DFT results

## Sr2OsH6 (Fm-3m)
r²SCAN results
position of the strongest infrared absorption band: 1613 cm^-1
highest infrared intensity among the vibrational modes: 4605 km/mol
IR intensity summed over all modes: 5216 km/mol
maximum polar LO phonon wavenumber: 1667 cm^-1

## BaS3 (P-421m)
r²SCAN+rVV10 and r²SCAN results
position of the strongest infrared absorption band: 100 cm^-1
highest infrared intensity among the vibrational modes: 143 km/mol
IR intensity summed over all modes: 694 km/mol
maximum polar LO phonon wavenumber: 473 cm^-1

## LiH4IO6·H2O (P-1)
r²SCAN+rVV10 and r²SCAN results
position of the strongest infrared absorption band: 3139 cm^-1
highest infrared intensity among the vibrational modes: 4275 km/mol
IR intensity summed over all modes: 17972 km/mol
maximum polar LO phonon wavenumber: 3700 cm^-1

## Cs2CoI4 (Pnma)
r²SCAN+U+rVV10 and HSE06 results
position of the strongest infrared absorption band: 210 cm^-1
highest infrared intensity among the vibrational modes: 71.8 km/mol
IR intensity summed over all modes: 323 km/mol
maximum polar LO phonon wavenumber: 219 cm^-1

## Ba3CuPtO6 (C2/c)
r²SCAN and HSE06 results
position of the strongest infrared absorption band: 438 cm^-1
highest infrared intensity among the vibrational modes: 1002 km/mol
IR intensity summed over all modes: 6282 km/mol
maximum polar LO phonon wavenumber: 599 cm^-1

## AgIn4AlSe8 (P-42m)
r²SCAN+rVV10 and r²SCAN results
position of the strongest infrared absorption band: 220 cm^-1
highest infrared intensity among the vibrational modes: 605 km/mol
IR intensity summed over all modes: 2695 km/mol
maximum polar LO phonon wavenumber: 370 cm^-1

## Sr2InNbO6 (P21/c)
r²SCAN results
position of the strongest infrared absorption band: 566 cm^-1
highest infrared intensity among the vibrational modes: 1380 km/mol
IR intensity summed over all modes: 11205 km/mol
maximum polar LO phonon wavenumber: 731 cm^-1

## SrPtO3 (Cmcm)
r²SCAN results
position of the strongest infrared absorption band: 490 cm^-1
highest infrared intensity among the vibrational modes: 1308 km/mol
IR intensity summed over all modes: 2999 km/mol
maximum polar LO phonon wavenumber: 651 cm^-1